{"compound": "MgSnO2", "space_group": "P4mm", "method": "DFT-LDA", "mean electron mass [m_e]": 0.48}